[transition-state theory on optB88-vdW//r2SCAN+rVV10] clean (001) surface of C54-type TiSi2, Mo(C6H6)2 adsorbed, 1.57 nm² of surface per supercell (remark: not checked against measurements; a lower, reacted state exists; a structure isn't fully relaxed; the slab has a lower form): Arrhenius activation energy of molecular desorption (250 °C) = 0.86 eV, log10 of the rate constant of molecular desorption in s⁻¹ (150 °C) = 5.8, log10 of the rate constant of molecular desorption in s⁻¹ (250 °C) = 7.8, log10 of the rate constant of molecular desorption in s⁻¹ (350 °C) = 9.1, log10 of the rate constant of molecular desorption in s⁻¹ (450 °C) = 10.0
[transition-state theory on optB88-vdW//r2SCAN+rVV10] amorphous Al2O3 with 7.2 OH per nm², W(CO)6 adsorbed on a full inhibitor layer of (dimethylamino)trimethylsilane (bound by SiMe3(NMe2) + H* → SiC3H9* + C2H7N; 2.7 per nm²), 1.11 nm² cell (remark: not checked against measurements; one patch of a glass that a learned potential made; the slab has a lower form; with estimated vibrations): Arrhenius activation energy of molecular desorption (250 °C) = 0.72 eV, log10 of the rate constant of molecular desorption in s⁻¹ (150 °C) = 7.9, log10 of the rate constant of molecular desorption in s⁻¹ (250 °C) = 9.6, log10 of the rate constant of molecular desorption in s⁻¹ (350 °C) = 10.7